DFT results

crystal; case; functional; remark; net Bader charge of the O normalized to interface area [e/nm²]
the fcc Cu(001) / 7 O atoms per nm² / fcc Cu(001) junction; listed from the bottom up, close-packed rows parallel; r²SCAN; an idealized interface; -7.9
hcp Ru(0001) / 15.8 O atoms nm⁻² / hcp Ru(0001); stack given from the bottom upwards, close-packed rows aligned; r²SCAN; an idealized interface; -14.9
CsCl-type IrAl(110) with 7.9 O/nm² at its interface with another CsCl-type IrAl(110); stack given from the bottom upwards, close-packed rows aligned; r²SCAN; "an idealized interface; a lower structure may exist"; -13.3
junction of two B20-phase CoSi(001) electrodes separated by a layer of O with an areal density of 15.6 atoms nm⁻²; stack given from the bottom upwards, close-packed rows aligned; r²SCAN; "an idealized interface; a lower structure may exist"; -26.1